First-principles data

According to SOGGA, CuMg3Zn2 (Amm2) has an atomic volume of 17.2 Å^3/atom. At the PBEsol level, Ga2NP (P3m1) shows an atomic volume of 15.5 Å^3/atom. According to PET-OMAD-S (machine-learned potential), LiAu (P4/nmm) (2 + 2 superlattice) has an atomic volume of 15.5 Å^3/atom. At the r²SCAN level, Sn2ZnN (P6_3/mmc) shows an atomic volume of 17.9 Å^3/atom.